DFT results

PtAl₇ (P1̄, no. 2) was studied in EAM (force field), where its lowest zone-centre optic mode frequency (negative when imaginary) equals 100.3 cm^-1.
Within PET-OMAD-S (machine-learned potential), SiGe (Fmmm, no. 69) (under 2 GPa pressure) is found to have a lowest zone-centre optic mode frequency (negative when imaginary) of 103.5 cm^-1.
Within DFT-r2SCAN, Mg₄Mn₄Si₃Ge (I4mm, no. 107) (remark: not the ground state; doubtful: the cells may be in different spin or electronic states, so their differences needn't come from the stated change) is found to have a lowest zone-centre optic mode frequency (negative when imaginary) of 110.2 cm^-1.
Within DFT-PBEsol, Mo2P3 (P-6m2) (+2.25% biaxial strain in the (0001) plane, other dimensions held) is found to have a lowest zone-centre optic mode frequency (negative when imaginary) of 140.3 cm^-1.
Mg3Cu4S5Se2 (R3m) was studied in DFT-r2SCAN, where its lowest zone-centre optic mode frequency (negative when imaginary) equals 22.13 cm^-1.
Within DFT-PBEsol, AgY₂AsTe₂ (I4̄m2, no. 119) (lattice parameters set to AgIn₂AsTe₂ values) is found to have a lowest zone-centre optic mode frequency (negative when imaginary) of -33.66 cm^-1.
Within DFT-HSE06, RhSn (P6₃/mmc, no. 194) is found to have a lowest zone-centre optic mode frequency (negative when imaginary) of 147.0 cm^-1.
Ga₂NAs (P3m1, no. 156) ((112̄0) plane strained biaxially by +1.5%, remaining dimensions unchanged) was studied in DFT-r2SCAN, where its lowest zone-centre optic mode frequency (negative when imaginary) equals 55.04 cm^-1.
Within DFT-PBEsol, TaNi5 (P-62m) (-4.5% uniaxial strain along [0001], other dimensions held) is found to have a lowest zone-centre optic mode frequency (negative when imaginary) of 162.8 cm^-1.
Within EAM (force field), MoSi2-type Au₂Al (ε_[110] = -0.8%, uniaxial) is found to have a lowest zone-centre optic mode frequency (negative when imaginary) of 94.61 cm^-1.
TaVMo2 (C2/m) was studied in SevenNet-0 (machine-learned potential), where its lowest zone-centre optic mode frequency (negative when imaginary) equals 73.42 cm^-1.
Within DFT-HSE06, Li₂HfP₂ (P3̄m1, no. 164) is found to have a lowest zone-centre optic mode frequency (negative when imaginary) of 148.2 cm^-1.
In₂SnS (I4̄2d, no. 122) was studied in DFT-r2SCAN, where its lowest zone-centre optic mode frequency (negative when imaginary) equals 42.50 cm^-1.
Within PET-OMat-S (machine-learned potential), Ru₂GeGa (P4/mmm, no. 123) is found to have a lowest zone-centre optic mode frequency (negative when imaginary) of 57.51 cm^-1.
WCoPt (Imm2, no. 44) (ε_[010] = +2%, uniaxial) was studied in DFT-PBEsol, where its lowest zone-centre optic mode frequency (negative when imaginary) equals 120.2 cm^-1.
Zn₂ZrN₂ (P3̄m1, no. 164) was studied in SG4, where its lowest zone-centre optic mode frequency (negative when imaginary) equals 64.26 cm^-1.